formula, space group, case, method, remark, result
CLiNaO3, "P1, No. 1", -, r2SCAN shifted to the HSE06 gap, -, index of refraction at 589 nm approximately perpendicular to the bc-plane 1.43; index of refraction at 589 nm for light polarized 24° from the c-axis 1.58; 589 nm refractive index along an indicatrix axis inclined at 54° to b 1.58
Ce2N2Se, P63/mmc, -, r2SCAN, -, formation enthalpy -1.89 eV per atom
C10H18N4O2, "P21212, No. 18", -, r2SCAN+rVV10, -, oxygen electric field gradient (V_zz) -14.4 ×10²¹ V/m²; asymmetry parameter of the electric field gradient at O 0.25; magnitude of the O quadrupole coupling constant 8.92 MHz; highest O NQR frequency 2.64 MHz
Ge3Ru2Tm3, "Cmcm, No. 63", 99Ru Mössbauer spectroscopy, r2SCAN, -, Ru IS vs. Ru metal -0.37 mm/s; signed quadrupole coupling constant (QCC) of Ru -0.47 mm/s; ruthenium electric field gradient (V_zz) -6.08 ×10²¹ V/m²; asymmetry parameter of the electric field gradient at Ru 0.55
perovskite-type BRh3Tm, -, -, r2SCAN, 4f moments left out, "relative change in magnetic moment per unit volumetric strain, (dM/M)/(dV/V) 7.06; bulk modulus (K) 203 GPa"
BiLa2SbSc2, "I4mm, No. 107", -, r2SCAN+rVV10, -, abs(m_spin) on La (SOC) 0.33 μB; abs(m_spin) on Sc (SOC) 0.67 μB; spin contribution to the total magnetic moment with SOC 3.59 μB per formula unit
Ru4SnZr3, "R-3m, No. 166", -, r2SCAN, -, occupation n_4d per Zr atom 2.9; occupied Zr 4d band centre relative to the VBM -3.01 eV; occupation n_4d per Ru atom 7.4; occupied Ru 4d band centre relative to the VBM -2.71 eV; occupation n_5s per Sn atom 1.3; occupied Sn 5s band centre relative to the VBM -8.74 eV
MgInGa, Amm2, -, r2SCAN, -, average Bader charge of Mg 1.49 e; average Bader charge of In -0.69 e; average Bader charge of Ga -0.81 e
Ba2RhPtN, P4/mmm, -, r2SCAN+rVV10, -, ε_2 at 3 eV excluding the intraband (Drude) term 11; ε_2 at 5 eV excluding the intraband (Drude) term 5.0
Sr2LaInO, P4/mmm, -, r2SCAN+rVV10, -, average Bader charge of Sr 1.27 e; average Bader charge of La 1.28 e; average Bader charge of In -2.30 e; average Bader charge of O -1.51 e
F6HfLiTl, "P-31c, No. 163", -, r2SCAN, -, m*_DOS (electrons) 2.1 m_0; effective DOS N_c (T = 300 K) 7.6e+19 cm^-3; ΔE to next CB 0.15 eV; hole effective mass 1.7 m_0; density of states effective mass of holes 2.1 m_0; valence-band effective DOS at room temperature 7.4e+19 cm^-3
Br6I2K, "C2/c, No. 15", -, r2SCAN+rVV10, -, calculated E_g 0.00 eV
Sr3IrZn3, C2/m, -, r2SCAN, -, volume per atom 27.0 Å3/atom
Ca6SiZn5, "Cmmm, No. 65", -, r2SCAN, -, electronic density of states at the Fermi level N(E_F) 0.47 per eV per atom
Ge4La3Ru4, "I-43m, No. 217", -, r2SCAN, -, ε_2 at 0.5 eV excluding the intraband (Drude) term 35; ε_2 at 0.75 eV excluding the intraband (Drude) term 15; ε_2 at 1 eV excluding the intraband (Drude) term 9.1; ε_2 at 1.25 eV excluding the intraband (Drude) term 12; ε_2 at 1.5 eV excluding the intraband (Drude) term 23; ε_2 at 2 eV excluding the intraband (Drude) term 22
Ga4In12O15Rh2, "Pmn21, No. 31", -, r2SCAN shifted to the HSE06 gap, -, calculated onset energy in excess of the band gap E_g 0.21 eV; direct absorption edge (α = 10 μm⁻¹) 2.71 eV; direct contribution to the absorption coefficient at 589 nm 0.00 per μm; maximum theoretical PV efficiency for a 0.5-micrometer-thick absorber (direct absorption only) 10.2 %
B4Cu3O11Pb2, "P2/c, No. 13", -, r2SCAN, -, calculated E_g^dir 1.70 eV; calculated band gap with SOC 1.64 eV
Ga2Sn2Zn, "P4/mbm, No. 127", -, r2SCAN, -, zinc 3d density of states at the Fermi energy per eV per zinc atom 0.008; gallium 4s density of states at the Fermi energy per eV per gallium atom 0.063; gallium 4p density of states at the Fermi energy per eV per gallium atom 0.40; tin 5s density of states at the Fermi energy per eV per tin atom 0.069; tin 5p density of states at the Fermi energy per eV per tin atom 0.41
CdMnGeCl6, P42nm, -, r2SCAN+U+rVV10, -, formation enthalpy -1.24 eV per atom
Nb6RhTa, "Amm2, No. 38", -, r2SCAN, -, bulk modulus K 196 GPa
Pd4BiAs2, P42/mnm, -, r2SCAN, -, total DOS at the Fermi energy calculated with SOC 0.36 per eV per atom
Ag10Al2Sr, "Fmmm, No. 69", -, r2SCAN, -, "abs. cross section per particle volume (small sphere in water, 400–700 nm) 21 μm²/μm³; abs. cross section per particle volume (small sphere in water, 700–1350 nm) 2.6 μm²/μm³"
Cl4NaSc, "Pbcn, No. 60", -, r2SCAN+rVV10, -, sodium electric field gradient (V_zz) -0.21 ×10²¹ V/m²; asymmetry parameter of the electric field gradient at Na 0.94; magnitude of the Na quadrupole coupling constant 0.534 MHz; highest Na NQR frequency 0.304 MHz; scandium electric field gradient (V_zz) 0.94 ×10²¹ V/m²; asymmetry parameter of the electric field gradient at Sc 0.25
Au3InSb, "Cmcm, No. 63", -, r2SCAN, -, real permittivity ε′ at 633 nm -7.4; imaginary part of the dielectric function at 633 nm 20